First-principles data

- NiSi(010) (clean surface, Pnma indexing, b = shortest axis), surface Ni atom (bonded to 4 Si, and to C and Ni of the adsorbate; 0.3 Å above the adsorbate-free surface's top heavy atom) beside intact adsorbed Ni(CO)4, coverage 0.89 per nm²: r²SCAN on r²SCAN+rVV10 geometries (remark: the thin slab distorts; the surface is metastable, as it has a lower form; partly dissociated, with a bond stretched by over 18%; at best metastable, as a reacted form is lower) Bader charge of Ni (ground state) -0.29 e, Bader charge of Ni (with the core hole, counting its charge) 0.01 e